| Crystal | Space group | System | Method | θCW (HSE06, fit to magnetic configurations) [K] |
|---|---|---|---|---|
| monoclinic Ca2Fe7O11 | C2/m, monoclinic | transition: Néel | HSE06 fit to orders | -280 |
| thortveitite-type Mn2V2O7 | - | transition: Curie | HSE06 fit to orders | 38 |
| MnSn(PO4)2 | C2/m | transition: Néel | HSE06 fit to orders | -7 |
| Bi2Fe4O9 | Pbam | transition: Néel | HSE06 fit to orders | -834 |